Computed values

Ba2Cu2HfSe5 (barium copper hafnium selenide) [No. 12], (31-1) face, outermost layer Cu, subsurface Ba, from the bulk band edges by HSE06 → EA 3.43 eV